DFT results

- tetragonal BeZnSb4 (space group P41): r2SCAN meta-GGA bulk modulus K 48 GPa
- orthorhombic BeAl2SiO6 (space group Pnma), temperature: 600: r2SCAN meta-GGA r2SCAN-BTE phonon thermal conductivity at 600 K, maximised over all directions 9.76 W/m·K, lattice contribution to the thermal conductivity at 600 K (directional average, single isotope per element, r2SCAN + BTE) 8.46 W/m·K, Γ_4ph/Γ_total of heat-carrying phonons at 600 K (r2SCAN, BTE) 7.0 %, mean free path above which phonons carry half of the heat at 600 K (Boltzmann transport, r²SCAN) 12.8 nm, lattice contribution to the thermal conductivity along a at 600 K (Boltzmann transport, r2SCAN functional) 9.76 W/m·K, lattice thermal conductivity along the b axis at 600 K (BTE, r2SCAN) 7.98 W/m·K
- orthorhombic WPtGa4 (space group F222): r²SCAN with the gap of HSE06, with independent particles film k at 365 nm 2.75, index of refraction of the film at 365 nm 3.84
- rhombohedral LiMg2B4 (space group R-3m), spin-orbit: if heavy: anisotropic Eliashberg theory in r²SCAN superconducting transition temperature from anisotropic Eliashberg theory in r2SCAN, including any correction for spin-orbit coupling 39.7 K
- cubic Nb3Sb2Te5 (space group I-43m): r2SCAN meta-GGA theoretical density 7.96 g/cm3, energy relative to competing phases 6 meV per atom, E_coh per atom 4.04 eV atom⁻¹
- orthorhombic CrMoSe2S2 (space group Pmc21): HSE06 hybrid DFT theoretical min. direct gap 1.06 eV
- orthorhombic TlBaCu4Se4 (space group Cmmm), (131) surface: r2SCAN meta-GGA workfunction 4.49 eV
- cubic LaY3O6 (space group Ia-3): DD-r²SCANH with spin-orbit coupling minimum direct energy gap less the fundamental gap with the dielectric-dependent hybrid DD-r²SCANH 0.07 eV